Computed values

DFT (LDA) predicts that CsCl-type AuGd (remark: doubtful) has a density of electronic states g(E) within roughly 0.2 eV on either side of the Fermi level of 0.968 states/eV per atom and a spin polarization near E_F of -28.38 %.
PET-OMat-S (machine-learned potential) gives Ge1 Si3 Ti3 V1 in Pm a modulus of rigidity (Hill average) of 84.88 GPa and a VRH Young's modulus of 212.8 GPa.
DFT-PBEsol predicts that Mn3 O6 Te1 in R3 has a DOS(E_F) of 0.060 states/eV per atom, a spin polarization near E_F of -66.75 % and a largest local spin magnetic moment μ_spin of 4.345 μ_B.
AM05 gives Ga3 In5 Ir4 in P-43m (remark: doubtful) a density of electronic states g(E) within roughly 0.4 eV on either side of the Fermi level of 0.465 states/eV per atom.
MACE-MPA-0 (machine-learned potential) predicts that C2 Na1 O6 Y1 in C2 has a modulus of rigidity (Hill average) of 20.74 GPa and a VRH Young's modulus of 54.89 GPa.
DFT-PBE gives S in Pm-3m (+1% uniaxial strain along [111]) a density of electronic states g(E) within roughly 0.2 eV on either side of the Fermi level of 0.471 states/eV per atom and an average Fermi velocity of 14.68 10⁵ m/s.
DFT-PBE gives Ge1 Mn1 P1 V2 in P63/mmc a largest local spin magnetic moment μ_spin of 0.740 μ_B.
DFT-PBE predicts that AlB2-type ScB2 in P6/mmm has a softest optical mode frequency at q = 0 (negative if unstable) of 413.8 cm-1.
SevenNet-0 (machine-learned potential) predicts that L12 PtFe3 in Pm-3m (remark: without LO-TO splitting) has a top zone-centre optical mode of 220 cm-1.
PBE+D3(BJ) predicts that Ag1 Cl6 Cs2 Ga1 in P-3m1 (ε = +2.4% along [0001], all other strain components zero) (remark: doubtful) has a directional harmonic mean hole mass ⟨1/m_h*⟩⁻¹ of 4.127 m0.
DFT-PBE gives Al1 Ga3 N4 in Pm a static dielectric constant of 10.3.
DFT (LDA) predicts that C1 Hf1 N2 Nb2 in P3m1 (biaxial ε_∥ = +3%, (0001) plane) has an ε_⊥ (normal to the (0001) plane) of -2.671 %.
SevenNet-l3i5 (machine-learned potential) gives Al3 Ga1 O6 in R3 (biaxial ε_∥ = -2.4%, (0001) plane) an E(ε) − E(0) of 17.37 meV/atom and a mean in-plane normal stress in the tension-positive convention of -13.24 GPa.
rev-vdW-DF2 predicts that Au2 O3 Te1 in Pma2 has an average volume per atom of 17.0 A^3/atom.
vdW-DF-cx predicts that Ge1 Ta1 in P63/mmc (at 4 GPa, starting from the NiAs-type structure) has a density of electronic states g(E) within roughly 0.2 eV on either side of the Fermi level of 0.461 states/eV per atom, an average Fermi velocity of 5.709 10⁵ m/s and a H − H_ZB of -1455 meV/atom.
DFT-r2SCAN gives Ge2 Ru1 Sc1 in Fm-3m a calculated density of 7.655 g/cm3, an average nearest-neighbour interatomic distance of 2.738 Å, an a-axis length of 6.323 Å and an average distance from the Ge site to its 8 nearest neighbors of 2.738 Å.
SCAN predicts that Ag1 Mg1 in Pm-3m (in the YAg lattice) has a density of electronic states g(E) within roughly 0.2 eV on either side of the Fermi level of 0.314 states/eV per atom and an average Fermi velocity of 13.32 10⁵ m/s.
DFT-PBE predicts that Nb1 Si4 Ti1 V2 in Pmmm (remark: doubtful: it includes the strain energy of another functional's geometry) has a formation energy per atom of -0.36 eV/atom.
DFT-PBE gives Cu1 Ga1 S2 in P3m1 (biaxial ε_∥ = +1%, (10-10) plane) an E(ε) − E(0) of 1.457 meV/atom and a mean in-plane normal stress in the tension-positive convention of 1.187 GPa.
PET-OMat-S (machine-learned potential) predicts that C3 Mo1 W2 in P-6m2 has a modulus of rigidity (Hill average) of 252.4 GPa, a VRH Young's modulus of 615.8 GPa, an elastic stiffness c11 of 667.9 GPa, an elastic stiffness c12 of 197.5 GPa, an elastic stiffness c13 of 171.2 GPa and an elastic stiffness c33 of 900.3 GPa.
MS2 gives Ca1 Mg1 Se8 Te2 in I-4 (remark: doubtful: it includes the strain energy of another functional's geometry) a formation energy per atom of -0.30 eV/atom.
rev-vdW-DF2 gives Mo2 Se3 Te5 W2 in P3m1 a formation energy per atom of -0.31 eV/atom.
When unstrained Se (trigonal, P3121) is measured, the hole mass is 1.4 m_e (density-of-states). PBE+D3(BJ) gives trigonal Se in P3221 (uniaxial strain ε = -1% along [0001]) a directional harmonic mean hole mass ⟨1/m_h*⟩⁻¹ of 0.231 m0, an E(ε) − E(0) of 0.460 meV/atom and a tension-positive uniaxial stress of -0.675 GPa.
EAM (force field) predicts that Ta1 Ti1 in P-6m2 has an average volume per atom of 17.7 A^3/atom.